Relaxed structures from a DFT study of CH3 adsorbed on Al/Ni-terminated NiAl(110) precovered with 1.2 iPr-dad per nm²

They can include metastable forms and reference structures, such as a clean host or a free molecule. Learned potentials proposed many of the starting structures, and made any amorphous part.

A slab (Al56C17H35N4Ni56), relaxed in rev-vdW-DF2 with the first 56 atoms held:
168
Lattice="14.112 0 0 -4.704 11.6418 0 0 0 25" pbc="T T F"
Ni 0 0 6
Ni 7.056 0 6
Al 4.704 0.832 6
Al 11.76 0.832 6
Ni 2.352 1.663 6
Ni 9.408 1.663 6
Al 0 2.495 6
Al 7.056 2.495 6
Ni 4.704 3.326 6
Ni 11.76 3.326 6
Al 2.352 4.158 6
Al 9.408 4.158 6
Ni 0 4.989 6
Ni 7.056 4.989 6
Al -2.352 5.821 6
Al 4.704 5.821 6
Ni 2.352 6.652 6
Ni 9.408 6.652 6
Al 0 7.484 6
Al 7.056 7.484 6
Ni -2.352 8.316 6
Ni 4.704 8.316 6
Al 2.352 9.147 6
Al 9.408 9.147 6
Ni 0 9.979 6
Ni 7.056 9.979 6
Al -2.352 10.81 6
Al 4.704 10.81 6
Ni 3.528 0 8.037
Ni 10.584 0 8.037
Al 1.176 0.832 8.037
Al 8.232 0.832 8.037
Ni 5.88 1.663 8.037
Ni 12.936 1.663 8.037
Al 3.528 2.495 8.037
Al 10.584 2.495 8.037
Ni 1.176 3.326 8.037
Ni 8.232 3.326 8.037
Al -1.176 4.158 8.037
Al 5.88 4.158 8.037
Ni 3.528 4.989 8.037
Ni 10.584 4.989 8.037
Al 1.176 5.821 8.037
Al 8.232 5.821 8.037
Ni -1.176 6.652 8.037
Ni 5.88 6.652 8.037
Al 3.528 7.484 8.037
Al 10.584 7.484 8.037
Ni 1.176 8.316 8.037
Ni 8.232 8.316 8.037
Al -1.176 9.147 8.037
Al 5.88 9.147 8.037
Ni -3.528 9.979 8.037
Ni 3.528 9.979 8.037
Al 1.176 10.81 8.037
Al 8.232 10.81 8.037
Ni 0.008 0.003 10.045
Al 4.715 0.84 10.031
Ni 2.357 1.665 10.031
Al -0.005 2.493 10.029
Ni 4.713 3.322 10.026
Al -2.348 5.814 10.034
Al 4.699 5.81 10.012
Ni 4.702 8.308 10.044
Al 9.427 9.148 10.02
Ni 7.046 9.962 10.05
Al 4.703 10.785 10.035
Ni 2.364 11.62 10.001
Al 11.761 0.792 10.09
Ni 9.435 1.64 10.093
Al 7.069 2.507 10.078
Ni 11.722 3.297 10.076
Al 9.412 4.14 10.097
Al 2.358 4.158 10.062
Ni 0.024 5.026 10.135
Ni 7.085 4.979 10.115
Ni 9.393 6.611 10.139
Ni 2.318 6.656 10.101
Al 0.007 7.493 10.105
Al 7.062 7.461 10.059
Ni -2.299 8.327 10.073
Al 2.356 9.138 10.122
Ni 0.002 9.974 10.077
Al -2.349 10.828 10.056
Ni 1.18 3.271 11.945
Ni 5.811 6.616 11.944
Ni 8.261 8.368 11.933
Ni 3.557 0.05 11.956
Al 8.141 0.858 12.031
Ni 12.989 1.647 11.985
Ni 5.833 1.666 11.981
Ni 3.581 4.976 11.951
Ni 10.613 5.06 12.021
Ni -1.195 6.568 12.023
Ni -3.534 9.99 11.973
Ni 5.812 11.553 12.034
Ni 8.24 3.383 12.087
Al -1.169 4.087 12.09
Al 3.527 7.463 12.147
Al 10.596 7.544 12.087
Ni 1.18 8.262 12.103
Al 5.918 9.053 12.134
Ni 3.588 10.014 12.07
Al 1.215 10.858 12.089
Al 1.205 0.816 12.202
Al 10.633 2.368 12.193
Al 3.525 2.509 12.186
Al 5.87 4.132 12.181
Al -1.202 9.265 12.201
Al 8.256 10.819 12.158
Al 1.288 5.751 12.372
Al 8.118 5.883 12.364
N 9.584 3.136 13.636
N -0.167 8.496 13.647
C 5.08 10.242 13.764
C 10.337 4.346 13.962
C -0.917 7.28 13.966
H 4.026 10.22 14.122
H 5.519 11.207 14.099
N 0.871 5.619 14.29
N 8.553 6.021 14.276
H 5.607 9.457 14.345
H 8.793 1.374 14.379
H 1.851 3.802 14.417
H 7.623 7.864 14.383
H 0.6 10.268 14.398
H 11.294 4.123 14.461
C 9.746 5.516 14.544
H -1.873 7.503 14.466
C -0.313 6.126 14.573
C 9.184 2.316 14.822
C 0.218 9.322 14.837
H 7.203 3.194 14.978
H 2.182 8.409 15.005
H 11.213 1.551 15.117
C 1.478 4.563 15.131
H 3.381 5.613 15.136
H 6.043 6.102 15.116
C 7.973 7.099 15.107
H -1.794 10.124 15.104
H -0.941 5.613 15.32
H 10.391 6.044 15.264
H -0.333 3.415 15.535
H 9.803 8.223 15.5
C 8.051 2.936 15.631
C 10.374 1.95 15.712
C 1.344 8.703 15.656
C -0.982 9.694 15.71
C 6.741 6.558 15.835
C 2.697 5.139 15.856
C 8.95 7.792 16.049
H 8.388 3.847 16.147
C 0.516 3.858 16.079
H 0.997 7.81 16.197
H 10.737 2.822 16.278
H -1.372 8.822 16.26
H 10.072 1.185 16.443
H 7.702 2.224 16.395
H 3.245 4.334 16.37
H 6.217 7.375 16.355
H 1.708 9.428 16.402
H 8.426 8.621 16.547
H -0.676 10.445 16.454
H 1.055 3.037 16.575
H 7.023 5.796 16.579
H 2.396 5.891 16.602
H 9.329 7.121 16.836
H 0.132 4.525 16.868

A slab (Al56C17H35N4Ni56), relaxed in rev-vdW-DF2 with the first 56 atoms held:
168
Lattice="14.112 0 0 -4.704 11.6418 0 0 0 25" pbc="T T F"
Ni 0 0 6
Ni 7.056 0 6
Al 4.704 0.832 6
Al 11.76 0.832 6
Ni 2.352 1.663 6
Ni 9.408 1.663 6
Al 0 2.495 6
Al 7.056 2.495 6
Ni 4.704 3.326 6
Ni 11.76 3.326 6
Al 2.352 4.158 6
Al 9.408 4.158 6
Ni 0 4.989 6
Ni 7.056 4.989 6
Al -2.352 5.821 6
Al 4.704 5.821 6
Ni 2.352 6.652 6
Ni 9.408 6.652 6
Al 0 7.484 6
Al 7.056 7.484 6
Ni -2.352 8.316 6
Ni 4.704 8.316 6
Al 2.352 9.147 6
Al 9.408 9.147 6
Ni 0 9.979 6
Ni 7.056 9.979 6
Al -2.352 10.81 6
Al 4.704 10.81 6
Ni 3.528 0 8.037
Ni 10.584 0 8.037
Al 1.176 0.832 8.037
Al 8.232 0.832 8.037
Ni 5.88 1.663 8.037
Ni 12.936 1.663 8.037
Al 3.528 2.495 8.037
Al 10.584 2.495 8.037
Ni 1.176 3.326 8.037
Ni 8.232 3.326 8.037
Al -1.176 4.158 8.037
Al 5.88 4.158 8.037
Ni 3.528 4.989 8.037
Ni 10.584 4.989 8.037
Al 1.176 5.821 8.037
Al 8.232 5.821 8.037
Ni -1.176 6.652 8.037
Ni 5.88 6.652 8.037
Al 3.528 7.484 8.037
Al 10.584 7.484 8.037
Ni 1.176 8.316 8.037
Ni 8.232 8.316 8.037
Al -1.176 9.147 8.037
Al 5.88 9.147 8.037
Ni -3.528 9.979 8.037
Ni 3.528 9.979 8.037
Al 1.176 10.81 8.037
Al 8.232 10.81 8.037
Ni 0.008 0.003 10.044
Al 4.715 0.841 10.031
Ni 2.357 1.665 10.031
Al -0.005 2.493 10.03
Ni 4.712 3.322 10.026
Al -2.348 5.815 10.034
Al 4.699 5.81 10.012
Ni 4.701 8.309 10.044
Al 9.427 9.148 10.02
Ni 7.046 9.962 10.05
Al 4.703 10.786 10.035
Ni 2.364 11.621 10.001
Al 11.761 0.792 10.09
Ni 9.435 1.641 10.093
Al 7.069 2.507 10.078
Ni 11.723 3.297 10.076
Al 9.412 4.14 10.097
Al 2.358 4.158 10.061
Ni 0.024 5.026 10.133
Ni 7.085 4.98 10.115
Ni 9.393 6.611 10.139
Ni 2.318 6.656 10.101
Al 0.008 7.494 10.106
Al 7.062 7.462 10.059
Ni -2.299 8.327 10.073
Al 2.355 9.138 10.122
Ni 0.001 9.975 10.076
Al -2.35 10.828 10.056
Ni 1.18 3.273 11.946
Ni 3.581 4.977 11.95
Ni 5.811 6.617 11.944
Ni 8.261 8.369 11.933
Ni 3.556 0.051 11.955
Al 8.14 0.859 12.031
Ni 12.988 1.648 11.986
Ni 5.832 1.666 11.981
Ni 10.615 5.061 12.02
Ni -1.192 6.567 12.023
Ni -3.535 9.991 11.973
Ni 5.811 11.553 12.035
Ni 8.24 3.385 12.087
Al -1.168 4.088 12.092
Al 3.527 7.465 12.147
Al 10.596 7.544 12.086
Ni 1.179 8.268 12.105
Al 5.918 9.053 12.134
Ni 3.587 10.015 12.07
Al 1.215 10.859 12.09
Al 1.205 0.817 12.202
Al 10.633 2.368 12.193
Al 3.524 2.51 12.187
Al 5.869 4.132 12.18
Al -1.204 9.265 12.199
Al 8.256 10.82 12.157
Al 1.287 5.753 12.372
Al 8.118 5.884 12.364
N 9.584 3.138 13.636
N -0.173 8.499 13.647
C 5.082 10.245 13.764
C 10.34 4.345 13.96
C -0.914 7.276 13.966
H 4.029 10.222 14.124
H 5.521 11.21 14.098
N 0.886 5.632 14.294
N 8.56 6.024 14.274
H 5.611 9.46 14.344
H 8.789 1.377 14.381
H 1.899 3.835 14.434
H 7.665 7.887 14.379
H 0.571 10.282 14.397
H 11.297 4.121 14.459
C 9.755 5.519 14.537
H -1.872 7.495 14.467
C -0.298 6.134 14.584
C 9.18 2.32 14.823
C 0.198 9.331 14.837
H 7.2 3.2 14.974
H 2.171 8.44 15.014
H 11.208 1.554 15.123
C 1.514 4.595 15.143
H 3.398 5.679 15.135
H 6.038 6.153 15.071
C 7.989 7.11 15.102
H -1.825 10.108 15.096
H -0.915 5.625 15.343
H 10.405 6.05 15.251
H 9.828 8.205 15.536
C 8.047 2.944 15.628
H -0.28 3.424 15.562
C 10.369 1.954 15.716
C 1.329 8.728 15.661
C -1.008 9.691 15.706
C 6.734 6.587 15.805
C 2.724 5.198 15.861
C 0.566 3.882 16.099
H 8.383 3.857 16.141
C 8.962 7.776 16.066
H 0.99 7.833 16.205
H 10.731 2.827 16.282
H 6.219 7.409 16.326
H -1.389 8.816 16.258
H 10.064 1.191 16.447
H 7.697 2.235 16.395
H 3.287 4.407 16.379
H 1.683 9.459 16.405
H -0.714 10.448 16.448
H 6.989 5.811 16.545
H 1.118 3.072 16.598
H 2.411 5.95 16.602
H 8.443 8.605 16.57
H 9.323 7.088 16.848
H 0.176 4.549 16.886

A slab (Al56C17H35N4Ni56), relaxed in rev-vdW-DF2 with the first 56 atoms held:
168
Lattice="14.112 0 0 -4.704 11.6418 0 0 0 25" pbc="T T F"
Ni 0 0 6
Ni 7.056 0 6
Al 4.704 0.832 6
Al 11.76 0.832 6
Ni 2.352 1.663 6
Ni 9.408 1.663 6
Al 0 2.495 6
Al 7.056 2.495 6
Ni 4.704 3.326 6
Ni 11.76 3.326 6
Al 2.352 4.158 6
Al 9.408 4.158 6
Ni 0 4.989 6
Ni 7.056 4.989 6
Al -2.352 5.821 6
Al 4.704 5.821 6
Ni 2.352 6.652 6
Ni 9.408 6.652 6
Al 0 7.484 6
Al 7.056 7.484 6
Ni -2.352 8.316 6
Ni 4.704 8.316 6
Al 2.352 9.147 6
Al 9.408 9.147 6
Ni 0 9.979 6
Ni 7.056 9.979 6
Al -2.352 10.81 6
Al 4.704 10.81 6
Ni 3.528 0 8.037
Ni 10.584 0 8.037
Al 1.176 0.832 8.037
Al 8.232 0.832 8.037
Ni 5.88 1.663 8.037
Ni 12.936 1.663 8.037
Al 3.528 2.495 8.037
Al 10.584 2.495 8.037
Ni 1.176 3.326 8.037
Ni 8.232 3.326 8.037
Al -1.176 4.158 8.037
Al 5.88 4.158 8.037
Ni 3.528 4.989 8.037
Ni 10.584 4.989 8.037
Al 1.176 5.821 8.037
Al 8.232 5.821 8.037
Ni -1.176 6.652 8.037
Ni 5.88 6.652 8.037
Al 3.528 7.484 8.037
Al 10.584 7.484 8.037
Ni 1.176 8.316 8.037
Ni 8.232 8.316 8.037
Al -1.176 9.147 8.037
Al 5.88 9.147 8.037
Ni -3.528 9.979 8.037
Ni 3.528 9.979 8.037
Al 1.176 10.81 8.037
Al 8.232 10.81 8.037
Al 9.413 4.174 10.05
Ni 0.005 4.969 9.996
Ni 7.082 4.989 10.004
Al -2.344 5.832 10.035
Ni 9.411 6.65 10.026
Al -0.018 7.478 10.022
Al 7.066 7.495 10.011
Ni -2.367 8.317 10.005
Ni 4.689 8.298 10.046
Al 9.396 9.145 10.048
Al -2.371 10.823 10.028
Al 4.696 10.818 10.026
Ni 7.012 0.006 10.096
Ni 14.063 0.002 10.104
Al 4.683 0.844 10.123
Al 11.743 0.837 10.12
Ni 2.37 1.686 10.092
Ni 9.434 1.676 10.093
Al -0.019 2.478 10.077
Al 7.038 2.484 10.073
Ni 4.681 3.335 10.113
Ni 11.748 3.319 10.082
Al 2.364 4.194 10.085
Al 4.707 5.83 10.062
Ni 2.367 6.671 10.066
Al 2.335 9.155 10.052
Ni -0.002 10.024 10.144
Ni 7.065 10.024 10.142
Ni 5.999 6.673 11.93
Ni 1.129 8.275 11.922
Ni 8.224 8.27 11.949
Ni -3.531 9.948 11.935
Ni 3.54 9.959 11.935
Ni 1.161 3.341 11.974
Ni 8.258 3.345 11.969
Ni 10.624 5.042 11.956
Ni -1.19 6.663 11.978
Al 1.153 0.85 12.128
Al 8.212 0.852 12.122
Ni 5.872 1.63 12.091
Ni 12.926 1.626 12.099
Al -1.138 4.214 12.095
Al 5.972 4.198 12.059
Ni 3.576 5.076 12.067
Al 1.124 5.81 12.106
Al -1.218 9.079 12.12
Al 5.867 9.095 12.115
Ni -1.275 11.533 12.053
Ni 5.801 11.547 12.052
Al 3.485 2.609 12.201
Al 10.553 2.608 12.202
Al 8.28 5.806 12.209
Al 3.501 7.532 12.246
Al 10.577 7.493 12.181
Al 1.27 10.761 12.356
Al 8.321 10.755 12.375
N 4.526 1.849 13.647
N 11.582 1.855 13.652
C 3.749 0.653 13.959
C 10.817 0.652 13.972
H 3.662 5.241 14.036
C 3.702 6.359 13.976
H 1.618 8.694 14.326
N 0.808 10.6 14.261
N 7.893 10.624 14.292
H 5.293 3.614 14.413
H 12.358 3.628 14.395
H 4.653 6.646 14.45
H 8.793 8.763 14.424
H 2.8 0.887 14.468
H 9.866 0.883 14.478
C -0.391 11.1 14.515
H 2.854 6.705 14.591
C 6.703 11.126 14.567
C 4.927 2.656 14.842
C 11.968 2.685 14.838
H 3.35 10.337 14.927
H -0.172 1.795 15.014
H 6.925 1.816 14.95
H -3.673 10.514 14.973
H 9.958 3.495 15.094
C 1.361 9.485 15.062
C 8.496 9.565 15.129
H 2.879 3.353 15.183
H -1.056 10.562 15.207
H 6.063 10.61 15.299
C 6.082 2.038 15.622
H -0.497 8.461 15.579
C 13.091 2.067 15.661
C 10.768 3.067 15.706
H 6.671 8.503 15.685
C 2.669 9.95 15.704
C 3.743 2.98 15.757
C 9.78 10.111 15.759
H 5.771 1.105 16.116
C 0.402 8.867 16.069
H 12.747 1.164 16.188
C 7.563 8.942 16.159
H 3.166 9.107 16.209
H 3.421 2.096 16.329
H 10.374 2.202 16.262
H 10.318 9.304 16.281
H 6.426 2.738 16.4
H -0.671 2.787 16.418
H 11.076 3.824 16.444
H 2.487 10.747 16.441
H 4.037 3.755 16.481
H 9.559 10.914 16.479
H 0.911 8.029 16.568
H 8.1 8.13 16.671
H 0.092 9.582 16.85
H 7.239 9.664 16.927

A slab (Al56C17H35N4Ni56), relaxed in rev-vdW-DF2 with the first 56 atoms held:
168
Lattice="14.112 0 0 -4.704 11.6418 0 0 0 25" pbc="T T F"
Ni 0 0 6
Ni 7.056 0 6
Al 4.704 0.832 6
Al 11.76 0.832 6
Ni 2.352 1.663 6
Ni 9.408 1.663 6
Al 0 2.495 6
Al 7.056 2.495 6
Ni 4.704 3.326 6
Ni 11.76 3.326 6
Al 2.352 4.158 6
Al 9.408 4.158 6
Ni 0 4.989 6
Ni 7.056 4.989 6
Al -2.352 5.821 6
Al 4.704 5.821 6
Ni 2.352 6.652 6
Ni 9.408 6.652 6
Al 0 7.484 6
Al 7.056 7.484 6
Ni -2.352 8.316 6
Ni 4.704 8.316 6
Al 2.352 9.147 6
Al 9.408 9.147 6
Ni 0 9.979 6
Ni 7.056 9.979 6
Al -2.352 10.81 6
Al 4.704 10.81 6
Ni 3.528 0 8.037
Ni 10.584 0 8.037
Al 1.176 0.832 8.037
Al 8.232 0.832 8.037
Ni 5.88 1.663 8.037
Ni 12.936 1.663 8.037
Al 3.528 2.495 8.037
Al 10.584 2.495 8.037
Ni 1.176 3.326 8.037
Ni 8.232 3.326 8.037
Al -1.176 4.158 8.037
Al 5.88 4.158 8.037
Ni 3.528 4.989 8.037
Ni 10.584 4.989 8.037
Al 1.176 5.821 8.037
Al 8.232 5.821 8.037
Ni -1.176 6.652 8.037
Ni 5.88 6.652 8.037
Al 3.528 7.484 8.037
Al 10.584 7.484 8.037
Ni 1.176 8.316 8.037
Ni 8.232 8.316 8.037
Al -1.176 9.147 8.037
Al 5.88 9.147 8.037
Ni -3.528 9.979 8.037
Ni 3.528 9.979 8.037
Al 1.176 10.81 8.037
Al 8.232 10.81 8.037
Ni 14.098 0.013 10.012
Al 4.701 0.809 10.045
Al -2.339 5.809 10.031
Al 4.707 5.805 10.022
Al 7.078 7.474 10.046
Ni -2.339 8.313 10.007
Ni 4.719 8.321 10.026
Al 9.422 9.155 10.03
Ni 0.004 9.976 10.025
Ni 7.045 9.975 10.044
Al -2.361 10.797 10.039
Al 4.694 10.797 10.036
Ni 2.337 11.631 10.027
Al 11.749 0.8 10.087
Ni 2.36 1.668 10.081
Ni 9.433 1.653 10.103
Al 0.016 2.509 10.079
Al 7.067 2.512 10.068
Ni 4.674 3.307 10.09
Ni 11.74 3.305 10.092
Al 2.364 4.152 10.118
Al 9.428 4.151 10.116
Ni 0.044 4.987 10.105
Ni 7.1 4.987 10.103
Ni 2.335 6.611 10.133
Al 0.013 7.489 10.052
Al 2.37 9.155 10.066
Ni 9.406 6.617 10.154
Ni -1.183 6.679 11.937
Ni 5.859 6.661 11.926
Ni 8.266 8.367 11.942
Al 8.129 0.851 12.035
Ni 5.842 1.64 11.966
Ni 12.947 1.648 11.982
Ni 1.183 8.354 11.959
Ni -3.523 9.974 11.983
Ni -1.21 11.588 11.956
Ni 5.788 11.553 12.041
Al 1.135 0.774 12.094
Ni 1.185 3.365 12.099
Ni 8.245 3.384 12.088
Al -1.16 4.14 12.128
Al 5.894 4.133 12.121
Ni 3.597 5.077 12.051
Ni 10.665 5.1 12.056
Al 3.535 7.527 12.092
Al 10.621 7.557 12.128
Al 5.923 9.078 12.132
Ni 3.543 10.007 12.059
Al 3.552 2.38 12.203
Al 10.626 2.379 12.196
Al -1.169 9.14 12.181
Al 1.147 10.814 12.194
Al 8.249 10.821 12.152
Al 1.081 5.874 12.379
Al 8.131 5.883 12.367
N 9.581 3.141 13.642
N 2.522 3.132 13.654
C 5.108 10.27 13.77
C 3.285 4.337 13.975
C 10.351 4.338 13.966
H 4.052 10.226 14.115
H 5.53 11.237 14.116
N 1.504 6.001 14.298
N 8.574 6.017 14.278
H 5.646 9.489 14.347
H 1.752 1.357 14.396
H 8.782 1.382 14.384
H 0.61 7.866 14.433
H 7.757 7.921 14.397
H 4.238 4.107 14.479
H 11.302 4.106 14.472
C 9.774 5.521 14.535
C 2.693 5.499 14.576
C 2.135 2.302 14.839
C 9.172 2.324 14.827
H 6.013 6.251 14.889
H 0.159 3.183 15.007
H 7.193 3.204 14.964
H -1.049 6.121 14.956
H 4.148 1.502 15.104
H 11.2 1.562 15.137
C 0.898 7.059 15.136
C 7.998 7.1 15.106
H 10.432 6.054 15.239
H 3.33 6.013 15.313
C 8.035 2.948 15.627
C 3.333 1.926 15.713
C 10.357 1.959 15.726
C 1.006 2.915 15.658
C 6.676 6.605 15.696
H 2.722 8.109 15.716
H 9.837 8.108 15.717
C -0.394 6.514 15.751
H 8.368 3.862 16.142
H 1.344 3.82 16.185
H 6.166 7.424 16.229
C 1.823 7.671 16.179
C 8.928 7.676 16.164
H 3.722 2.793 16.269
H 10.716 2.831 16.294
H -0.933 7.32 16.274
H 3.026 1.169 16.45
H 0.656 2.194 16.413
H 7.679 2.238 16.39
H 6.842 5.776 16.403
H 10.049 1.193 16.454
H -0.184 5.704 16.466
H 1.284 8.483 16.69
H 8.402 8.487 16.688
H 2.137 6.944 16.945
H 9.222 6.927 16.918
